DFT results

According to r²SCAN+rVV10, Ni3In2S2 shandite has a formation enthalpy of -0.5 eV atom⁻¹. At the HSE06 hybrid DFT level, ThTiBr4Cl4 (space group C2) shows a theoretical band gap of 3.0 eV. At the r2SCAN meta-GGA level, Na3TbCl6 (space group R3) shows a volume per atom of 26 Å3/atom. At the r2SCAN meta-GGA level, AlBS4 (space group C2/m) shows a mass density of 2.75 g/cm3, an E_hull (compound itself excluded from the hull) of 113 meV/atom and an atomization energy per atom of 4.23 eV atom⁻¹. At the r2SCAN meta-GGA level, YZr2TaO8 (space group Fmm2) shows a formation enthalpy of -3.6 eV atom⁻¹. According to r2SCAN meta-GGA, LaNiAsH2 (space group P-6m2) has an electron-phonon resistivity at 300 K of 38 uOhm cm. At the r2SCAN meta-GGA level, Heusler LiPd2Si shows a mass density of 8.00 g/cm3, an atomization energy per atom of 4.29 eV atom⁻¹ and a Fermi-level density of states of 0.38 per eV per atom. According to HSE06 hybrid DFT, Cs2PdH4 (space group I4/mmm) has a theoretical band gap of 3.7 eV. According to HSE06 hybrid DFT, In3SCl (space group R3c) has a theoretical band gap of 1.2 eV. At the HSE06 hybrid DFT level, Sr2SnS3F2 (space group Pnma) shows a theoretical Eg^dir of 3.21 eV. At the r2SCAN meta-GGA level, Nd3Si2C2 (space group Cmmm) shows a mass density of 5.78 g/cm3, an E_hull (compound itself excluded from the hull) of 36 meV/atom and a Fermi-level density of states of 0.50 per eV per atom. At the r2SCAN meta-GGA level, Li5ReO6 (space group P3112) shows an electron effective mass m* of 2.69 m_e.